Calculated properties

GFN1-xTB (tight binding) run on WSe3 [P4/nmm] (remark: doubtful: it relaxed to a cell whose proportions differ from the given one's by over 8%) finished: volume = 31.4 Å^3/atom
PET-OMat-S (machine-learned potential) run on Ge1 S1 Sb2 Te3, nanosheet finished: average in-plane Young's modulus of the sheet = 54.22 N/m
DFT-PBEsol run on cubic cadmium sulfide [F-43m] finished: Voigt–Reuss–Hill shear modulus = 18.07 GPa, polycrystalline Young's modulus (Hill) = 49.31 GPa, elastic stiffness c11 = 73.73 GPa, elastic stiffness c12 = 54.01 GPa, elastic stiffness c44 = 27.08 GPa [expt.: CdS (P63mc): shear modulus = 15 GPa, Young's modulus = 45 GPa]
DFT (r2SCAN) run on Cd4 S1 Se1 Te2 [P3m1], (0001) biaxial strain, ε = -1.5% finished: elastic strain energy = 3.757 meV/atom, half-trace of the in-plane stress tensor (compression negative) = -1.178 GPa
DFT-PBEsol run on Rb3NbO8 [I-42m] (remark: doubtful) finished: hole effective mass (harmonic mean over directions) = 3.810 m₀
DFT-PBEsol run on Al2PAs [R3m], +1.5% biaxial strain in the (0001) plane finished: volume = 22.1 Å^3/atom
DFT-PBEsol run on Au1 Co2 Ge4 Pd1 [Pm] (remark: doubtful: it includes the strain energy of another functional's geometry) finished: formation enthalpy = -0.20 eV/atom
DFT (LDA) run on Mo2 S1 Se3 [P-3m1], (0001) biaxial strain, ε = +0.8% finished: calculated direct band gap = 1.376 eV